HISS gives an O vacancy with added 2 H near the interface of SiO2 on Si0.75Ge0.25(001) strained to Si (in the Si0.75Ge0.25, 0.3 Å away from interface 1) (remark: one site in one model; shallow levels aren't counted) a thermodynamically stable charge state for all Fermi levels in the Si0.75Ge0.25 gap of 0.00 e.
HSE06 on r2SCAN geometries gives an O atom (bonded to 4 In; 3.04 Å from the defect) at an O vacancy (charge +2; the missing O was bonded to 3 In; nearest metals In at 2.3 Å, In at 2.3 Å, In at 2.6 Å, In at 3.0 Å and In at 3.5 Å) in amorphous In2O3 (remark: such values missed their lab check; a learned potential made the glass; includes a lasting rearrangement of the glass) a ¹⁷O quadrupolar coupling constant C_Q of 2.45 MHz.
binary-encounter-Bethe (BEB) theory on Hartree-Fock orbitals with an ωB97M-V threshold gives gaseous GeH2(PH3) (name: dihydrido(phosphine)germanium) (remark: this method missed its lab check) a peak electron-impact total ionization cross section (TICS) of 9.83 Å².
r2SCAN molecular dynamics predicts that the recoil ejection of Mo from the surface of (100) surface of molybdenum, initially bare, with 10.1 fluorine atoms added per square nanometer (θ = 0° kick along the outward normal to Mo, 9.609 eV, anchored by 9 Mo-Mo and 2 Mo-F bonds, 1.43 Å below the highest atom, 0.79 nm² cell, 0 K, single trajectory) has an atomic-sphere-projected spin magnetic moment of the molybdenum at 13.73 fs into the trajectory of 1.37 μ_B, an atomic-sphere-projected spin magnetic moment of the molybdenum at 26.35 fs into the trajectory of 2.57 μ_B, an atomic-sphere-projected spin magnetic moment of the molybdenum at 43.23 fs into the trajectory of 3.68 μ_B, an atomic-sphere-projected spin magnetic moment of the molybdenum at 61.49 fs into the trajectory of 4.01 μ_B, an atomic-sphere-projected spin magnetic moment of the molybdenum at 77.41 fs into the trajectory of 4.14 μ_B and an atomic-sphere-projected spin magnetic moment of the molybdenum at 97.03 fs into the trajectory of 4.25 μ_B.
r²SCAN predicts that Co on Ni's site in Ni2Al3 (P-3m1) (remark: not checked against measurements) has a heat of solution of cobalt (references: bulk Co and bulk Ni) of 0.58 eV.
r2SCAN on HSE06 geometries gives Zn on Al's site next to a vacancy of N in wurtzite AlN (P63mc) (charge +1, spin 1/2, about Cs symmetry) a total net spin on aluminum atoms of 0.58 electrons, a total net spin on nitrogen atoms of 0.30 electrons and a total net spin on zinc atoms of 0.12 electrons.
RPBE on r2SCAN+rVV10 geometries gives a wurtzite Ga0.67Sc0.33N(0001) capacitor with short-circuited Pd(111) electrodes (8 cation monolayers, chemically ordered with zigzag rows of the minor cation, single-domain state, abrupt contacts to fcc Pd strained onto the film) (remark: not checked against measurements) an internal electric field along the film normal (positive along the polarization) of -0.9 MV/cm.
rev-vdW-DF2 predicts that the band of the antisymmetric C-H stretch of CH3 bonded to C (2 modes per cell) at the reacting site after the step O-H* + Ru(EtCp)2 → O-Ru(EtCp)* + EtCpH on hydroxylated α-Al2O3(0001), with 15.3 bridging OH per nm² (1.4 nm² cell) (remark: the product may have lower forms) has an average bond length for the stretching mode of 1.102 Å.